DFT results

harmonic transition-state theory on optB88-vdW//rev-vdW-DF2 gives CH3C(O)NCH2* + O* -> CH3C(O)NCH* + OH* on Ru (10-15) (remark: the same calculation in rev-vdW-DF2 missed its lab check on barriers) a log10 of the forward rate constant in s⁻¹ at 200 °C, per site at unit coverages of -2.5, a log10 of the forward rate constant in s⁻¹ at 300 °C, per site at unit coverages of 0.1, a log10 of the forward rate constant in s⁻¹ at 400 °C, per site at unit coverages of 1.9 and a log10 of the reverse rate coefficient in s⁻¹ per surface site at 300 °C, for unit coverages of the reacting species of 3.6.